Computed values

With PBEsol, we obtain for intermetallic MnCoPt₆ (P4/mmm) (+2.25% shear, axes [001] and [100]) a total magnetic moment per atom of 0.91 μB per atom.
Calculations on FeCo2Ni (P4/mmm) (on the lattice of FePt2Ni) with r²SCAN yield a total magnetic moment per atom of 1.94 μB per atom.
Calculations on AsHfPV (Imm2) with vdW-DF-cx yield a total magnetic moment per atom of 0.10 μB per atom.
Calculations on the magnesium copper oxide MgCu₂O₃ (Cmc2₁) with AM05 yield a total magnetic moment per atom of 0.00 μB per atom.
With TPSS, we obtain for intermetallic TiZn₂ (P6₃/mmc) a total magnetic moment per atom of 0.42 μB per atom.
With LDA, we obtain for the copper manganese telluride CuMnTe₂ (R3̄m) a total magnetic moment per atom of 1.00 μB per atom.
With PBE+U, we obtain for the gallium chromium oxide GaCrO₃ (R3c) a total magnetic moment per atom of 0.60 μB per atom.
Calculations on the chromium molybdenum oxide CrMoO₆ (P4/mmm) with r²SCAN yield a total magnetic moment per atom of 0.00 μB per atom.
With LDA, we obtain for SnReS3Se (P3m1) (at 0.5 GPa) a total magnetic moment per atom of 0.14 μB per atom.
With PBE, we obtain for the cesium molybdenum oxide CsMoO₃ (Pm3̄m) (in the unit cell of CsMoF₃) a total magnetic moment per atom of 0.00 μB per atom.
With PBEsol, we obtain for intermetallic FePd₃ (P4/mmm) (in the unit cell of FeCo₃) a total magnetic moment per atom of 0.73 μB per atom. As measured, unstrained FePd3 (Cu3Au type, Pm-3m) has a saturation moment per atom of 1.1 μB (polycrystal, atomically ordered, extrapolated to 0 K, magnetisation).
With PBEsol, we obtain for SrFeNC2 (P4/mmm) a total magnetic moment per atom of 0.16 μB per atom.